Simulation summary

Crystal	Symmetry	System	Functional	Result
ZrSn3C4	P-43m	ε_[001] = +1.5%, uniaxial	DFT-PBEsol	lowest optical phonon frequency at Γ (imaginary shown as negative) 124.9 cm-1; ε∞ (isotropic average) 11.20
Mg3Hg3Se2Te4	P3m1	-	DFT-PBEsol	lowest optical phonon frequency at Γ (imaginary shown as negative) 13.97 cm-1
Sb2Te3	R-3m	-1.5% biaxial strain in the (0001) plane	PBE+D3(BJ)	lowest optical phonon frequency at Γ (imaginary shown as negative) 51.68 cm-1
ordered Sc0.5In0.5N	R-3m	-	optB88-vdW	lowest optical phonon frequency at Γ (imaginary shown as negative) 130.9 cm-1
In3As2Sb	P1	-	PET-OMat-S+D3(BJ) (machine-learned potential)	lowest optical phonon frequency at Γ (imaginary shown as negative) 28.49 cm-1
ordered Al0.75In0.25As	P-43m	-	PBE+D3	lowest optical phonon frequency at Γ (imaginary shown as negative) 66.29 cm-1
YHf2Zr	Pmm2	+2.4% uniaxial strain along [001]	DFT-PBEsol	lowest optical phonon frequency at Γ (imaginary shown as negative) 66.80 cm-1
Al2AsSb	P-4m2	on the lattice of Ga2AsSb	PBE+D3	lowest optical phonon frequency at Γ (imaginary shown as negative) 80.43 cm-1
Al2Cu	P-3m1	-	DFT-PBEsol	lowest optical phonon frequency at Γ (imaginary shown as negative) 161.6 cm-1
Rb2Cs2PI	R-3m	-	DFT-PBE	lowest optical phonon frequency at Γ (imaginary shown as negative) 29.88 cm-1
IrV2RuO6	R3	-	PET-OMat-S (machine-learned potential)	lowest optical phonon frequency at Γ (imaginary shown as negative) 172.6 cm-1
InGa4AlN6	Cm	-	GFN1-xTB (tight binding)	lowest optical phonon frequency at Γ (imaginary shown as negative) 70.42 cm-1
PbSnSeTe	R3m	biaxially strained by -3.6% in the (0001) plane, cell otherwise fixed	DFT-PBEsol	lowest optical phonon frequency at Γ (imaginary shown as negative) 68.17 cm-1
delafossite CuInO2	-	-0.5% equibiaxial strain in (10-10)	DFT-PBEsol	lowest optical phonon frequency at Γ (imaginary shown as negative) 122.6 cm-1
AgCu2Al	F-43m	-	PET-MAD-S 1.6 (machine-learned potential)	lowest optical phonon frequency at Γ (imaginary shown as negative) 134.6 cm-1
ordered Sc0.75Al0.25N	C2/m	-2.4% equibiaxial strain in (001)	DFT-PBEsol	lowest optical phonon frequency at Γ (imaginary shown as negative) 178.1 cm-1